NbC (niobium monocarbide) [Fm-3m, no. 225], N in an interstitial position, another low site, N takes a site of C and pushes that atom out, N next to 6 Nb and 1 C, host C displaced off the lattice sites, 0.21 Å from the nearest ideal C site by PBEsol on rescaled r²SCAN geometries (remark: not checked against measurements) → ΔE without ZPE vs. the lowest-energy r2SCAN site (N next to 1 C) -0.15 eV
clean rutile TiO2(110), ordered monolayer of the carboxylic acid C12H25NO2 (R-COOH → RCOO* + H*, R = 11-aminoundecyl, H* on a surface anion), 5.23 molecules per nm², 2 per cell by rev-vdW-DF2 (remark: this kind of calculation missed its lab check; sensitive to the slab's thickness; such changes were mostly too negative; not every molecule is bonded to the surface; protons moved, so the layer isn't quite the equation's product) → surface-dipole contribution to the work function change on coating (vacuum-level step, no band bending) -2.16 eV